| formula | space group | theory | top of the phonon spectrum by r2SCAN [cm⁻¹] | lowest phonon among the waves that double the cell (negative if imaginary) by r2SCAN [cm⁻¹] | ratio of the lowest phonon gap's upper edge to its lower (1 if there is no gap) by r2SCAN | harmonic heat capacity per volume at 298 K by r2SCAN [MJ/(m³·K)] |
|---|---|---|---|---|---|---|
| cubic CdIn7 | Fm-3m, No. 225 | r2SCAN, harmonic | 119 | 21 | 1 | 1.593 |